| Compound | Symmetry | Method | Remark | Mixing energy relative to Nb5W and Ta5W in the Cmmm structure [meV atom⁻¹] |
|---|---|---|---|---|
| WNbTa4 | Amm2, no. 38 | revTPSS | doubtful: it includes the strain energy of another functional's geometry | -4.217 |